Calculated properties

[r2SCAN+rVV10 shifted to the HSE06 gap] C6H12O2 in P-1: refractive index at 589 nm for light polarized at 43° to b = 1.50, refractive index at 589 nm for light polarized at 47° to b = 1.56, principal index of refraction at λ = 589 nm with vibration direction 34° from c = 1.58
[r2SCAN+rVV10 shifted to the HSE06 gap] CsCuS in Pnma: index of refraction along a at a wavelength of 589 nm = 1.92, RI at 589 nm (along b) = 2.49, refractive index at 589 nm for light polarized along c = 2.06
[r2SCAN shifted to the HSE06 gap] Y6AmO12 in R-3: refractive index for 589 nm light polarised normal to the c axis = 2.34, refractive index at 589 nm for light polarized along c = 2.26
[r2SCAN shifted to the HSE06 gap] CsRuH2F8 in C2/m: refractive index for 589 nm light polarised at an angle of 4° to the a-axis = 1.51, RI (λ = 589 nm, close to the ac-plane normal) = 1.53, refractive index along c* at a wavelength of 589 nm = 1.57